At the r2SCAN level, Ba₄Pd₃ (No. 220) shows a states at the Fermi level per eV per atom of its element (Ba 5d) of 0.48 and a states at the Fermi level per eV per atom of its element (Pd 4d) of 0.044.
According to r²SCAN + SOC, C₁₈H₁₈Cl₂O (No. 2) has a valence spin splitting of 0.00 meV, a valence spin splitting coefficient α of 0.00 eV Å, a conduction spin splitting of 0.00 meV and a conduction spin splitting coefficient α of 0.00 eV Å.
At the r2SCAN level, BaPdPtZn (R3m) shows a plasma frequency of 4.53 eV, a rms Fermi velocity of 6.86 ×10⁵ m/s, a resistivity times mean free path of 17.6 ×10⁻¹⁶ Ω m², a lowest plasma frequency of 2.99 eV, a highest plasma frequency of 5.12 eV and a resistivity times mean free path along best axis of 14.1 ×10⁻¹⁶ Ω m².
At the r2SCAN level, bismuth magnesium titanate (Bi₂MgTiO₆) (No. 14) shows a volume of 12 Å³ per atom.
At the r2SCAN level, ZrNiB4 (Cmmm) shows a formation energy of -0.6 eV per atom.
According to r2SCAN, Ag₇Au₂In₂Sn (No. 44) has a reflectance (450 nm) of 62 %, a reflectance (550 nm) of 63 %, a reflectance (633 nm) of 71 % and a reflectance (650 nm) of 73 %.
According to r2SCAN, NbRh₂Au (No. 59) has a theoretical band gap with spin-orbit coupling of 0.00 eV.
According to r2SCAN, Ti₃Co₂Au₃ (No. 189) has a states at Fermi level with spin-orbit coupling of 0.58 per eV per atom.
According to GW (G0W0@r²SCAN), δ′-SrSiO3 (P21/c) has a theoretical least direct gap of 7.86 eV, a quasiparticle weight at valence top of 0.80, a quasiparticle weight at conduction bottom of 0.87, a theoretical band gap with spin-orbit coupling of 7.85 eV and a theoretical least direct gap with spin-orbit coupling of 7.86 eV.
According to r2SCAN, CaRuGe₂ (No. 11) has an electrons per atom (filled shells, Ru 4d) of 7.6, a band centre from the Fermi level (filled shells, Ru 4d) of -2.40 eV, an electrons per atom (filled shells, Ge 4s) of 1.4, a band centre from the Fermi level (filled shells, Ge 4s) of -9.02 eV, an electrons per atom (filled shells, Ge 4p) of 3.0 and a band centre from the Fermi level (filled shells, Ge 4p) of -3.24 eV.
At the r2SCAN level, Zr₂Mn₄Al₃C₃ (No. 15) shows a theoretical band gap of 0.0 eV.
At the r2SCAN level, Sc₈NiSn₂ (No. 12) shows a nearest neighbours (Sc–Ni) of 2.50 Å and a nearest neighbours (Sc–Sn) of 2.96 Å.
According to r2SCAN, CuAg₄Au₅ (No. 123) has a reflectance (450 nm) of 42 %, a reflectance (550 nm) of 77 %, a reflectance (633 nm) of 89 % and a reflectance (650 nm) of 90 %.
At the r²SCAN+rVV10 level, SrCa₂PbSe₄ (No. 10) shows an electron density of states mass of 0.76 m_e, an effective density of conduction states at 300 K of 1.7e+19 per cm³, a distance to the next conduction band of 0.04 eV, a hole mass of 0.89 m_e, a hole density of states mass of 1.2 m_e and an effective density of valence states at 300 K of 3.5e+19 per cm³.
At the r2SCAN level, DyNi₄Cd (No. 216) shows a permittivity at 633 nm (ε1) of -12 and a permittivity at 633 nm (ε2) of 19.
At the r²SCAN+U level, Yb₂Co₃O₈ (No. 5) shows an effective density of valence states at 300 K of 4.3e+20 per cm³, a distance to the next valence band of its spin of 0.04 eV and a distance to the valence top of the other spin of 0.12 eV.